Computed values

| crystal | space group | case | functional | remark | result |
|---|---|---|---|---|---|
| aqueous reaction with reactants H2O2 and Si(OH)3(CH2SiH3) and products H2O and Si(OH)3(OCH2SiH3) | - | 1 M in pure H2O, no dissociation, no explicit solvent waters | r2SCAN-D4/SMD//B3LYP-D4 | checked against only a few measurements | Gibbs energy of reaction at 25 °C -303.5 kJ/mol |
| a-InGaZnO4 functionalized with OH at 6.9 groups/nm² | - | C atom (bonded to 3 H and Zn; one of 2 alike) of intact adsorbed ZnMe2, 0.86 nm⁻² coverage | PBEsol ΔSCF on r2SCAN+rVV10 geometries | not checked against measurements; one small patch, and a learned potential made the glass; the surface is metastable, as it has a lower form | core-level C 1s binding-energy shift (relative to C bonded to 3 H and Zn in gaseous ZnMe2) -1.59 eV |
| the gas-phase dissociative ionization e⁻ + InH(NEtMe) → In(NEtMe) + H⁺ + 2 e⁻ | - | - | CCSD(T)//ωB97X-D3(BJ) | not checked against measurements | thermochemical threshold energy at 0 K 14.62 eV |
| Nb4N3 | I4/mmm, #139 | point defect Ru(i) | RPBE on r2SCAN geometries | not checked against measurements | solution energy (against bulk Ru) 5.08 eV |
| β-Si3N4 | P63/m | Mg on Si's site, neutral, 2 unpaired electrons, 1e20 defects/cm³ | r2SCAN + T-matrix and Boltzmann transport | this method missed its lab check; leaves out scattering by the defect's spin or reorientation; this method makes the pure crystal's conductivity far too high; the force constants are rough; sensitive to a small gap between the defect's levels | mean phonon-defect scattering rate from the force-constant change alone (2 THz) 3.4 ns⁻¹; mean phonon-defect scattering rate from the force-constant change alone (3 THz) 42 ns⁻¹; mean phonon-defect scattering rate from the force-constant change alone (4 THz) 62 ns⁻¹; mean phonon-defect scattering rate from the force-constant change alone (6 THz) 290 ns⁻¹; mean phonon-defect scattering rate from the force-constant change alone (8 THz) 220 ns⁻¹; mean phonon-defect scattering rate from the force-constant change alone (12 THz) 160 ns⁻¹ |
| gaseous NiHCl | - | - | PBE0-D3(BJ)//ωB97X-D3(BJ) | the singlet is spin-contaminated, so the true gap may be twice this | energy of the singlet relative to the triplet 46.0 kJ/mol |
| 3C-SiC | F-43m | Ca on Si's site | hybrid DFT (HSE06) | - | emission width at 300 K (hole capture at charge -1) 0.41 eV |
| α-quartz silicon dioxide | - | point defect Nb(Si), charge 0, spin 1/2, about C2 symmetry, nucleus: Si with 4 O at 1.61 Å, 3.22 Å from the atom with the most spin, mean of 2 alike | DD-PBE0 on HSE06 geometries | - | net spin on the atom (in its Voronoi cell) 0.002 electrons |
| F⁻-assisted aqueous reaction SiF3-NHSiH3 + H2O (Si–N cleavage, silicon nitride cluster model) | - | associative attack at 1 molar etchant, with 3 more water molecules included explicitly | DLPNO-CCSD(T)/CBS//B3LYP-D4 plus ωB97M-V/SMD solvation | this method missed its lab check | Gibbs energy of the product complex relative to the separated reactants (25 °C) -25.1 kJ/mol |
| alpha-aluminium oxide | - | point defect Gd(Al) | DD-RSH-CAM | a charge may not be stable; the carriers may be the host's own; the host's gap may be too wide; 4f levels left out | transition level above valence band (+2/+1) 1.78 eV; transition level below conduction band (+2/+1) 8.20 eV |
| freestanding (100)-oriented monoclinic ZrO2 (P21/c) thin film with a thickness of 6 cation layers | - | 2 N substituted for 3 O, 1× per 28 Å² surface cell on each side | r2SCAN on r2SCAN+rVV10 geometries | not checked against measurements | surface energy (mean of both faces, relative to the crystal and free NH3 and H2O at 0 K) 4.61 J/m²; energy relative to the bulk monoclinic (P21/c) phase and free NH3 and H2O at 0 K 1326.6 meV per cation; energy change from the bare film (per 3 O replaced by 2 N, taking up NH3 and giving off H2O, negative if favorable) 4.968 eV; magnitude of the difference between its faces' vacuum levels 0.00 eV |
| wurtzite Al0.67Sc0.33N doped with 16.7% B on the cation sites | - | (0001) film, -2% epitaxial strain, one Al24Sc16B8N48 SQS supercell | r2SCAN+rVV10 | - | mean Bader charge of Al 2.50 e; mean Bader charge of Sc 1.88 e; mean Bader charge of B 2.24 e; mean Bader charge of N -2.25 e |
| H atom transfer from adsorbed AlHCl to the Al-terminated θ-CuAl2(001) surface, leaving AlCl* | - | - | optB88-vdW//rev-vdW-DF2 | the same calculation in rev-vdW-DF2 missed its lab check | activation barrier from the adsorbed reactant 0.61 eV |
| formation of Al(CH2)(CH3)2 and CH4 from Al(CH3)3 and CH3 via gas-phase abstraction | - | - | transition-state theory with Eckart tunneling on ωB97M-V//ωB97X-D3(BJ) | - | log10 of the reaction probability per collision (100 °C, high-pressure limit) -9.1; log10 of the reaction probability per collision (200 °C, high-pressure limit) -8.0; log10 of the reaction probability per collision (300 °C, high-pressure limit) -7.2; log10 of the reaction probability per collision (400 °C, high-pressure limit) -6.6 |
| CH3CH(CH3)CH3* → CH3C(CH3)CH3* + H* on Hf/N-terminated HfN(100) | - | - | RPBE//rev-vdW-DF2 | the program warned about an electronic state; the reactant is unbound in this method, so this means little | activation barrier from the adsorbed reactant 1.71 eV |
| inverse spinel dizinc stannate | P4122, #91 | point defect Sb(Zn), substitutional on Wyckoff letter c (multiplicity 4), oxygen coordination number 4, mean neighbour distance 1.99 Å | DD-RSH-CAM + a hydrogenic model with r2SCAN's band mass | the host's gap may be too wide | transition level above valence band (+1/0) 4.75 eV; transition level below conduction band (+1/0) 0.03 eV |
| aqueous reaction in which ethaneperoxoic acid oxidizes GeH3-H at its Ge–H bond | - | 3 extra explicit waters, c(etchant) = 1 mol/L, oxidation in one step | PBE0-D3(BJ)/SMD//B3LYP-D4 | this method missed its lab check; the change with temperature is unreliable; B3LYP-D4 and ωB97M-V disagree, so the saddle may be misplaced; ωB97M-V's barriers for Ge and SiGe are far above those from measured etch rates | log10 of the Eyring rate per bond in s⁻¹ (80 °C, 1 mol/L of etchant) -3.7 |
| molybdenum | Im-3m, #229 | point defect Os(Mo) | RPBE + defect scattering theory | - | residual resistivity in the dilute limit 1.37 μΩ cm per at.% |
| α-Ga2O3 | R-3c | interstitial Li, charge +1, no free-carrier scattering, averaged over directions | r2SCAN + T-matrix and Boltzmann transport | this method missed its lab check on dopants that give free carriers; the defect's scattering is probably a little low | lattice thermal conductivity at 300 K (1e17 defects/cm³) 16.3 W/(m K); lattice thermal conductivity at 300 K (1e18 defects/cm³) 16.3 W/(m K); lattice thermal conductivity at 300 K (1e19 defects/cm³) 16.2 W/(m K); lattice thermal conductivity at 300 K (1e20 defects/cm³) 15.3 W/(m K); lattice thermal conductivity at 300 K (1e21 defects/cm³) 11.3 W/(m K) |
| bare Co(0001) surface | - | bis(cyclopentadienyl)cobalt adsorbed on a full inhibitor layer of (dimethylamino)trimethylsilane (bound by SiMe3(NMe2) → SiC5H14N* + ½ H2; 2.0 per nm²), surface cell area 1.47 nm², p = 10 Pa | transition-state theory on optB88-vdW//r2SCAN+rVV10 | not checked against measurements; its electronic state is in doubt; with estimated vibrations | log10 of the equilibrium fractional coverage by the intact molecule, ignoring reactions (250 °C) -4.8 |
| a shorted capacitor of wurtzite Al0.67Sc0.33N (0001) between NbO2-ended SrNbO3(001) electrodes | - | 8 cation planes thick, ordered alloy with zigzag chains of the rarer cation, cubic perovskite SrNbO3 strained to fit the film, abrupt single-domain model | r2SCAN+rVV10 | not checked against measurements | lower principal strain of the electrode to fit the film (positive if tensile) -1.0 %; higher principal strain of the electrode to fit the film (positive if tensile) 3.4 % |
| SrIn | Fdd2 | r2SCAN structure, axes c < a < b | LAK | its Fermi surface is small, so slight doping could change this greatly | mean Fermi velocity 2.73 ×10⁵ m/s |
| Cd-for-Sn substitution in a freestanding 1T-phase SnSe2 monolayer | - | - | hybrid DFT (HSE06) | a lower bound, as the guest's own compounds aren't counted; not checked against measurements | formation energy when neutral (Sn-rich, with Cd from hcp Cd) 1.18 eV; formation energy when neutral (Se-rich, with Cd from hcp Cd) -0.04 eV |
| second transition state in the aqueous cleavage of the Si-O bond of Si(OH)2-O in the ring Si(OH)2O(SiH2O)4 (a cluster model of SiO2) by water (helped by H3PO4) | - | 3 further explicit waters, etchant at 1 mol/L, associative path; at this point: H transfer | ωB97M-V/SMD//B3LYP-D4 | - | Si-O Wiberg bond order (bond to the leaving group) 0.45; intrinsic atomic orbital charge on the central Si 1.88 e; intrinsic atomic orbital charge on the leaving O -0.89 e |